1. interstitial N at the coincidence interface of tetragonal MoSi2(110) with O-terminated α-quartz SiO2(0001), solute coverage 1 atom per 1.59 nm², 9:7 coincidence cell, 19° rotation, SiO₂ strained 4.4% and 4%: DFT-r2SCAN (remark: not checked against measurements; an idealized interface, with no sites tried inside the SiO2; the partner has distorted) segregation energy from an interstitial site in bulk MoSi2 (negative if bound) (most stable site) -4.24 eV